Simulation summary

Q: What does r2SCAN meta-GGA give for a neutral vacancy on the O sublattice in double perovskite LiBa2OsO6 (O-rich limit)?
A: The formation enthalpy is 2.45 eV.